Calculated properties

compound  symmetry  case  functional  calculated VBM–CBM gap [eV]
Cd1 Mg1 S5 Zn3  R3m, no. 160  +2% biaxial strain in the (0001) plane, other dimensions held  HSE06 hybrid DFT  2.81
Au2S  Pn-3m  at 1 GPa  HSE06 hybrid DFT  2.94